Crystal & Symmetry & Case & Functional & Remark & Result \\
\hline
tetragonal SnF$_{4}$ & I4/mmm, #139 & two-dimensional structure, 4-layer & r2SCAN+D3(BJ) & - & mean nearest-neighbour (NN) spacing 1.944 Å; distance between the outermost atomic planes 15.40 Å; average interlayer spacing 3.889 Å \\
trigonal PbGeCSi & P3m1, #156 & (11$\bar{2}$0)-oriented surface, 7.6 Å thick layer & LDA & doubtful: the gap is so narrow that the bands may be crossed or inverted & computed band-gap energy 0.03 eV \\
SiGe & C2/c & neutral Ge vacancy, 64-atom cell & LDA & - & computed highest occupied to lowest unoccupied eigenvalue gap 0.000 eV \\
hexagonal SnO$_{2}$ & P6$_{3}$mc, #186 & two-dimensional structure, 1-layer-thick film & LDA & - & cleavage energy 0.21 J m-2 \\
tetragonal ordered InTe$_{0.5}$Se$_{0.5}$ & P4/mmm, #123 & neutral V$_{Te}$, 32-atom simulation cell, with respect to the elemental phases & r²SCAN & doubtful: it includes the strain energy of another functional's geometry & E$_{form}$ 1.16 eV \\
rhombohedral GaInPSb & R3m, #160 & (11$\bar{2}$0)-oriented surface, 8.5 Å thick layer & GGA-PBE & - & computed band-gap energy 0.99 eV \\
rhombohedral BiSbTe$_{2}$Se & R3m, #160 & two-dimensional structure, 1-layer-thick film & HSE06@PBE & doubtful & VBM depth below vacuum 5.72 eV \\
double perovskite LiLa$_{2}$RuO$_{6}$ & - & - & r2SCAN+D3(BJ)-ATM & not the ground state & net magnetization 0.30 μB/atom \\
trigonal ordered Ta$_{0.5}$Nb$_{0.5}$C & P3m1, #156 & substitutional vanadium impurity at the Ta site, 1 of 9 replaced & PW91 & - & density of states within about 0.4 eV of the Fermi energy 0.741 states/eV per atom \\
tetragonal FeAu$_{7}$ & I4/mmm, #139 & substitutional vanadium impurity at the Fe site, 1 of 4 replaced & PET-OMat-S (machine-learned potential) & doubtful & substitution energy -0.31 eV \\
trigonal ordered HgS$_{0.5}$Se$_{0.5}$ & P3m1, #156 & (11$\bar{2}$0)-oriented surface, 4.3 Å thick layer & GGA-PBEsol & - & mean nearest-neighbour (NN) spacing 2.472 Å; geometric slab thickness excluding atomic radii 2.716 Å; smallest interatomic separation 2.433 Å \\
rhombohedral Sb$_{2}$Te$_{3}$ & R$\bar{3}$m, #166 & neutral V$_{Sb}$, calculated in a cell of 35 atoms & PBE+D3(BJ) & - & average nearest-neighbor outward relaxation at the defect site -0.071 Å; greatest distance moved by any host atom 0.146 Å \\